Calculations on the reaction O-Sn(iPr)(NMe2)2* + H2O → O-Sn(iPr)(NMe2)(OH)* + HNMe2 (co-reactant's ligand exchange; following O-H* + Sn(iPr)(NMe2)3 → O-Sn(iPr)(NMe2)2* + HNMe2; the grafted Sn is bonded to one O of the surface) on hydroxylated α-cristobalite SiO2(101) (single silanols, 4.9 OH/nm²) (in-plane supercell area of 1.63 nm²) with HSE06-D3(BJ)//r2SCAN+rVV10 yield a calculated band gap of the thin slab before the reaction step (surface states included) of 5.01 eV, a position of the slab's highest filled level on the vacuum scale prior to the reaction step of -6.09 eV, an energy of the slab's lowest unoccupied state relative to the vacuum level before reaction of -1.08 eV, a calculated E_gap (thin slab, incl. surface states, TS) of 4.99 eV, a calculated thin-slab band gap with surface states for the product surface after any gaseous product has desorbed of 4.79 eV and a slab HOMO energy vs. vacuum after reaction (any gas-phase product removed) of -6.44 eV.